First-principles data

We ran transition-state theory on r2SCAN+rVV10 on a single Cu adatom on Mo(110) with Ag in a quarter of its top layer (remark: not checked against measurements; the added element's arrangement is assumed) and found that its jump rate per path along the easiest diffusion direction at 25 °C is 220 s⁻¹, its jump rate per path along the easiest diffusion direction at 100 °C is 22000 s⁻¹, its jump rate per path along the easiest diffusion direction at 250 °C is 4.3e+06 s⁻¹ and its jump rate per path along the easiest diffusion direction at 400 °C is 8e+07 s⁻¹.

When a single Zn adatom on a 1-ML pseudomorphic Zn film on Cu(100) is calculated with transition-state theory on RPBE with r2SCAN+rVV10's prefactor (remark: not checked against measurements; the added element's arrangement is assumed), the jump rate per path along the easiest diffusion direction at 25 °C is 7.6e+10 s⁻¹ and the jump rate per path along the easiest diffusion direction at 100 °C is 1.7e+11 s⁻¹.

When a single Ir adatom on W(110) under 1.5% of biaxial tension is calculated with transition-state theory on RPBE with r2SCAN+rVV10's prefactor (remark: not checked against measurements), the jump rate per path along the easiest diffusion direction at 25 °C is 0.024 s⁻¹, the jump rate per path along the easiest diffusion direction at 100 °C is 13 s⁻¹, the jump rate per path along the easiest diffusion direction at 250 °C is 17000 s⁻¹ and the jump rate per path along the easiest diffusion direction at 400 °C is 870000 s⁻¹.

We ran transition-state theory on r2SCAN+rVV10 with RPBE's prefactor on a single Cr adatom on Co(0001) (remark: this method missed its lab check on barriers; the saddle is unconfirmed; functionals disagree on its spin; only a scale, as the barrier is under 3 kT) and found that its jump rate per path along the easiest diffusion direction at 25 °C is 1.4e+11 s⁻¹, its jump rate per path along the easiest diffusion direction at 100 °C is 2.4e+11 s⁻¹, its jump rate per path along the easiest diffusion direction at 250 °C is 4.3e+11 s⁻¹ and its jump rate per path along the easiest diffusion direction at 400 °C is 6e+11 s⁻¹.

We ran transition-state theory on PBEsol on a single Cu adatom on the Ru(0001) surface whose outermost layer is one-quarter Si (remark: not checked against measurements; the added element's arrangement is assumed) and found that its jump rate per path along the easiest diffusion direction at 25 °C is 9.8e+08 s⁻¹, its jump rate per path along the easiest diffusion direction at 100 °C is 4.6e+09 s⁻¹, its jump rate per path along the easiest diffusion direction at 250 °C is 2.6e+10 s⁻¹ and its jump rate per path along the easiest diffusion direction at 400 °C is 7e+10 s⁻¹.

When a single Ni adatom supported on a MoS2 monolayer sheet is calculated with transition-state theory on HSE06//r2SCAN+rVV10 with r2SCAN+rVV10's prefactor (remark: the same calculation in r2SCAN+rVV10 missed its lab check on barriers), the jump rate per path along the easiest diffusion direction at 25 °C is 0.32 s⁻¹, the jump rate per path along the easiest diffusion direction at 100 °C is 150 s⁻¹, the jump rate per path along the easiest diffusion direction at 250 °C is 160000 s⁻¹ and the jump rate per path along the easiest diffusion direction at 400 °C is 7.4e+06 s⁻¹.

We ran transition-state theory on RPBE with r2SCAN+rVV10's prefactor on a Mo monomer on Rh(100) (remark: the same calculation in r2SCAN+rVV10 missed its lab check on barriers) and found that its jump rate per path along the easiest diffusion direction at 25 °C is 2.3e-08 s⁻¹, its jump rate per path along the easiest diffusion direction at 100 °C is 0.00026 s⁻¹, its jump rate per path along the easiest diffusion direction at 250 °C is 11 s⁻¹ and its jump rate per path along the easiest diffusion direction at 400 °C is 4100 s⁻¹.

We ran transition-state theory on RPBE with r2SCAN+rVV10's prefactor on a single C adatom on Ta(110) (remark: the same calculation in r2SCAN+rVV10 missed its lab check on barriers; the saddle lies beneath the surface) and found that its jump rate per path along the easiest diffusion direction at 25 °C is 1.4e-16 s⁻¹, its jump rate per path along the easiest diffusion direction at 100 °C is 9e-11 s⁻¹, its jump rate per path along the easiest diffusion direction at 250 °C is 0.00038 s⁻¹ and its jump rate per path along the easiest diffusion direction at 400 °C is 1.8 s⁻¹.

When a single Cu adatom on Ir(111) with a quarter monolayer of S is calculated with transition-state theory on RPBE with r2SCAN+rVV10's prefactor (remark: not checked against measurements; the added element's arrangement is assumed), the jump rate per path along the easiest diffusion direction at 25 °C is 4.5e+07 s⁻¹, the jump rate per path along the easiest diffusion direction at 100 °C is 3.6e+08 s⁻¹, the jump rate per path along the easiest diffusion direction at 250 °C is 4e+09 s⁻¹ and the jump rate per path along the easiest diffusion direction at 400 °C is 1.5e+10 s⁻¹.

We ran transition-state theory on r2SCAN+rVV10 on a Sb monomer on bare TiN(100) (remark: this method missed its lab check on barriers; the program warned about an electronic state) and found that its jump rate per path along the easiest diffusion direction at 25 °C is 0.039 s⁻¹, its jump rate per path along the easiest diffusion direction at 100 °C is 24 s⁻¹, its jump rate per path along the easiest diffusion direction at 250 °C is 34000 s⁻¹ and its jump rate per path along the easiest diffusion direction at 400 °C is 2e+06 s⁻¹.

We ran transition-state theory on rev-vdW-DF2 on a single Si adatom on Si(111), with one H on each top Si atom (remark: the same calculation in r2SCAN+rVV10 missed its lab check on barriers; it has partly or wholly broken a bond of the surface; the prefactor is assumed, and may be tenfold off) and found that its jump rate per path along the easiest diffusion direction at 25 °C is 6.5e-08 s⁻¹, its jump rate per path along the easiest diffusion direction at 100 °C is 0.00084 s⁻¹, its jump rate per path along the easiest diffusion direction at 250 °C is 45 s⁻¹ and its jump rate per path along the easiest diffusion direction at 400 °C is 20000 s⁻¹.

We ran transition-state theory on PBEsol on one adsorbed Ru atom on an V(110) substrate (remark: the same calculation in r2SCAN+rVV10 missed its lab check on barriers) and found that its jump rate per path along the easiest diffusion direction at 25 °C is 1.2e+06 s⁻¹, its jump rate per path along the easiest diffusion direction at 100 °C is 2.1e+07 s⁻¹, its jump rate per path along the easiest diffusion direction at 250 °C is 5.3e+08 s⁻¹ and its jump rate per path along the easiest diffusion direction at 400 °C is 3.2e+09 s⁻¹.

We ran transition-state theory on rev-vdW-DF2 on a single Cl adatom supported on a WSe2 monolayer sheet (remark: the same calculation in r2SCAN+rVV10 missed its lab check on barriers; the prefactor is assumed, and may be tenfold off; only a scale, as the barrier is under 3 kT) and found that its jump rate per path along the easiest diffusion direction at 25 °C is 7.9e+11 s⁻¹, its jump rate per path along the easiest diffusion direction at 100 °C is 1.5e+12 s⁻¹, its jump rate per path along the easiest diffusion direction at 250 °C is 3.4e+12 s⁻¹ and its jump rate per path along the easiest diffusion direction at 400 °C is 5.6e+12 s⁻¹.

We ran transition-state theory on RPBE with r2SCAN+rVV10's prefactor on a single Si adatom on bare C54-TiSi2(001) (remark: the same calculation in r2SCAN+rVV10 missed its lab check on barriers; the thin slab distorts; the surface is metastable, as it has a lower form) and found that its jump rate per path along the easiest diffusion direction at 25 °C is 0.00026 s⁻¹, its jump rate per path along the easiest diffusion direction at 100 °C is 0.49 s⁻¹, its jump rate per path along the easiest diffusion direction at 250 °C is 2700 s⁻¹ and its jump rate per path along the easiest diffusion direction at 400 °C is 320000 s⁻¹.

We ran transition-state theory on r2SCAN+rVV10 on a Mo monomer on the bare WC(0001) surface with W termination (remark: this method missed its lab check on barriers) and found that its jump rate per path along the easiest diffusion direction at 25 °C is 280000 s⁻¹, its jump rate per path along the easiest diffusion direction at 100 °C is 6.9e+06 s⁻¹, its jump rate per path along the easiest diffusion direction at 250 °C is 2.7e+08 s⁻¹ and its jump rate per path along the easiest diffusion direction at 400 °C is 2e+09 s⁻¹.

We ran transition-state theory on RPBE with r2SCAN+rVV10's prefactor on a Cu monomer on Al(111) (remark: the same calculation in r2SCAN+rVV10 missed its lab check on barriers; only a scale, as the barrier is under 3 kT) and found that its jump rate per path along the easiest diffusion direction at 25 °C is 7.3e+11 s⁻¹, its jump rate per path along the easiest diffusion direction at 100 °C is 9.4e+11 s⁻¹, its jump rate per path along the easiest diffusion direction at 250 °C is 1.2e+12 s⁻¹ and its jump rate per path along the easiest diffusion direction at 400 °C is 1.5e+12 s⁻¹.